compound & space group & theory & states at the Fermi level [per eV per atom] \\
\hline
Ti$_{2}$CoP & P2$_{1}$/m & r²SCAN & 0.70 \\
TiPt$_{12}$Ga$_{3}$ & P4/mmm & r²SCAN & 0.60 \\
YPtAl$_{5}$ & P4/mmm & r²SCAN & 0.30 \\
PdIrVS$_{4}$ & Imma & r²SCAN & 0.53 \\
La$_{2}$Ir$_{2}$In & C2/c & r²SCAN & 0.58 \\
Sr$_{2}$CaAg$_{2}$Al$_{7}$ & R$\bar{3}$m & r²SCAN & 0.42 \\
TiTaN$_{2}$ & P4/mmm & r²SCAN & 0.42 \\
Y$_{12}$Ni$_{5}$In & Immm & r²SCAN & 0.95 \\